First-principles data

| Formula | Space group | Functional | Remark | ΔE_f [eV atom⁻¹] | experimental value |
|---|---|---|---|---|---|
| CdHg4S4Te | R3m | MACE-MPA-0 (machine-learned potential) | - | -0.22 | - |
| CoPtRuSi6 | Imm2 | PET-OMat-S (machine-learned potential) | doubtful: it relaxed to a cell whose proportions differ from the given one's by over 8% | -0.42 | - |
| Bi2Te3-type indium(III) telluride | R-3m | PBE+D3(BJ) | - | -0.25 | In2Te3 (F-43m): formation enthalpy -191.6 kJ/mol (298.15 K) |
| Cd3SSe2 | Cm | GGA-PBE | - | -0.62 | - |
| KO6ScSn2 | Pmm2 | r²SCAN | - | -2.22 | - |
| KLaSe6Sn2 | P4/mmm | GGA-PBE | doubtful: it includes the strain energy of another functional's geometry | -0.76 | - |
| Co2MoP4V | P-6m2 | LDA | - | -0.79 | - |
| PbPt3S4 | Pmmm | PET-OMat-S (machine-learned potential) | - | -0.32 | - |
| LaO6ScY2 | R3 | MACE-MPA-0 (machine-learned potential) | - | -3.63 | - |
| Al2AsInP4 | P3m1 | GGA-PBEsol | - | -0.20 | - |
| In2LiMg2Ni3 | P-4m2 | GGA-PBEsol | doubtful: the cell isn't fully relaxed | -0.16 | - |
| As2Ga2InSb | P3m1 | PET-OMat-S (machine-learned potential) | - | -0.17 | - |
| C2LuNb | R-3m | GGA-PBEsol | - | -0.62 | - |
| Ge3SnTe4 | C2/m | LAK | doubtful: it includes the strain energy of another functional's geometry | 0.07 | - |
| MgSeSrTe | R3m | GGA-PBEsol | - | -1.42 | - |
| Ag5NiSn2 | Pmmn | GGA-PBEsol | - | -0.01 | - |
| Rb4AgCl5 | Immm | GGA-PBE | - | -1.63 | - |
| GaTe (gallium telluride) | R3m | PET-MAD-S 1.6 (machine-learned potential) | doubtful: it includes the strain energy of another functional's geometry | -0.46 | GaTe (C2/m): formation enthalpy -78 kJ/mol (298 K, calorimetry) |
| Ag6AuCo5 | P3m1 | GGA-PBE | - | 0.25 | - |
| InPSZn | R3m | PET-OMAD-S (machine-learned potential) | - | -0.45 | - |
| GaO3Ti | Pm-3m | r²SCAN | - | -2.04 | - |
| HfN2Nb | P-3m1 | r²SCAN | - | -1.63 | - |
| AlMo4Se8 | F-43m | GGA-PBEsol | - | -0.66 | - |
| CdO6SiTi2 | P-3m1 | GGA-PBEsol | - | -2.20 | - |